Within r2SCAN+U, MgNiFeO(PO4)2 in Pnma is found to have a Mg-site Vzz of 0.75 ×10²¹ V/m², a magnesium electric field gradient (EFG) asymmetry parameter of 0.76, a magnitude of CQ(Mg) of 3.63 MHz, a highest-frequency Mg NQR line of 0.999 MHz, a Ni-site Vzz of 4.38 ×10²¹ V/m² and a nickel electric field gradient (EFG) asymmetry parameter of 0.54.
Within r2SCAN+rVV10, TcTl₂Br₂F₄ in C2/m, #12 is found to have a Tl-site Vzz of 6.73 ×10²¹ V/m², a thallium electric field gradient (EFG) asymmetry parameter of 0.99, a Tc-site Vzz of 12.4 ×10²¹ V/m², a technetium electric field gradient (EFG) asymmetry parameter of 0.21, a magnitude of CQ(Tc) of 38.8 MHz and a highest-frequency Tc NQR line of 6.44 MHz.
Within r2SCAN+rVV10, ZnMgTe₂ in Pnma, #62 is found to have a Mg-site Vzz of 0.89 ×10²¹ V/m², a magnesium electric field gradient (EFG) asymmetry parameter of 0.47, a magnitude of CQ(Mg) of 4.28 MHz, a highest-frequency Mg NQR line of 1.24 MHz, a Zn-site Vzz of 1.51 ×10²¹ V/m² and a zinc electric field gradient (EFG) asymmetry parameter of 0.65.
Within DFT (r2SCAN), Ba₃Pb₂B₃O₉Cl in C222₁, #20 is found to have a Pb-site Vzz of -20.7 ×10²¹ V/m², a lead electric field gradient (EFG) asymmetry parameter of 0.60, a Cl-site Vzz of -0.81 ×10²¹ V/m², a chlorine electric field gradient (EFG) asymmetry parameter of 0.78, a magnitude of CQ(Cl) of 1.59 MHz and a highest-frequency Cl NQR line of 0.873 MHz.
Within r2SCAN+rVV10, Sn₂ZnCdAs₄ in I4̄, #82 is found to have an As-site Vzz of -15.5 ×10²¹ V/m², an arsenic electric field gradient (EFG) asymmetry parameter of 0.68, a magnitude of CQ(As) of 117 MHz and a highest-frequency As NQR line of 62.7 MHz.
SnMgY in Pnma, #62 was studied in DFT (r2SCAN), where its Y-site Vzz equals -1.83 ×10²¹ V/m², its yttrium electric field gradient (EFG) asymmetry parameter equals 0.33, its Mg-site Vzz equals 0.32 ×10²¹ V/m², its magnesium electric field gradient (EFG) asymmetry parameter equals 0.96, its magnitude of CQ(Mg) equals 1.53 MHz and its highest-frequency Mg NQR line equals 0.407 MHz.
β-HfNCl was studied in r2SCAN+rVV10, where its Hf-site Vzz equals 14.7 ×10²¹ V/m², its hafnium electric field gradient (EFG) asymmetry parameter equals 0.00, its magnitude of CQ(Hf) equals 1201 MHz, its highest-frequency Hf NQR line equals 257 MHz, its N-site Vzz equals -0.67 ×10²¹ V/m² and its nitrogen electric field gradient (EFG) asymmetry parameter equals 0.00.
AgCrIrO6 in P-31c was studied in DFT (r2SCAN), where its O-site Vzz equals -6.84 ×10²¹ V/m², its oxygen electric field gradient (EFG) asymmetry parameter equals 0.96, its magnitude of CQ(O) equals 4.24 MHz and its highest-frequency O NQR line equals 1.13 MHz.